DFT results

Q: What does r2SCAN give for a Ga atom (bonded to 5 O; 3.96 Å from the defect) at an O vacancy (charge 0; the missing O was bonded to 1 In and 3 Zn; nearest metals Zn at 1.6 Å, In at 1.7 Å, Zn at 1.8 Å, Zn at 2.8 Å and Zn at 3.3 Å) in amorphous InGaZnO₄ (remark: such values missed their lab check; a learned potential made the glass; includes a lasting rearrangement of the glass)?
A: The ⁷¹Ga QCC (C_Q) is 3.6 MHz and the electric field gradient asymmetry parameter is 0.69.